First-principles data

## MgZn5S3Se3 in P3m1
MACE-MPA-0 (machine-learned potential) results
Voigt–Reuss–Hill shear modulus: 24.74 GPa
Young's modulus (Voigt–Reuss–Hill average): 65.19 GPa
elastic stiffness coefficient c11: 96.39 GPa
elastic stiffness coefficient c12: 46.36 GPa
elastic stiffness coefficient c13: 35.24 GPa
elastic stiffness coefficient c33: 110.1 GPa

## beryllium zinc cadmium selenide BeZn2CdSe4 in P-42m
PET-OMAD-S+D3(BJ) (machine-learned potential) results
Voigt–Reuss–Hill shear modulus: 27.28 GPa
Young's modulus (Voigt–Reuss–Hill average): 72.09 GPa
maximum phonon frequency at Γ (simulation cell): 476.0 cm⁻¹
formation energy referenced to the P-43m phases of BeZn3Se4 and BeCd3Se4: 13.24 meV per atom
Poisson's ratio (Voigt–Reuss–Hill average): 0.321
aggregate compressional wave velocity VP: 4.346 km/s

## Co5Al4Ge in P4/mmm
MACE-MPA-0 (machine-learned potential) results
Voigt–Reuss–Hill shear modulus: 101.1 GPa
Young's modulus (Voigt–Reuss–Hill average): 258.1 GPa
elastic stiffness coefficient c11: 289.4 GPa
elastic stiffness coefficient c12: 147.6 GPa
elastic stiffness coefficient c13: 140.1 GPa
elastic stiffness coefficient c33: 295.9 GPa

## zinc zirconium lead oxide ZnZrPbO5 in P-1
GGA-PBEsol results
Voigt–Reuss–Hill shear modulus: 50.05 GPa
Young's modulus (Voigt–Reuss–Hill average): 134.2 GPa
Poisson's ratio (Voigt–Reuss–Hill average): 0.340
aggregate compressional wave velocity VP: 5.365 km/s
polycrystalline transverse sound velocity: 2.641 km/s